DFT results

Al on Hf's site in a stack of monoclinic HfO2(010) between TiN(001) electrodes (3.3 Å from the electrode's outer plane at interface 1, in the monoclinic HfO2, at a site bonded to 7 O, 9.4×10¹³ per cm²) was studied in LAK (remark: one site in one model; only its sign was checked against measurements), where its shift of the electron barrier (positive if the effective work function rises) equals 0.08 eV.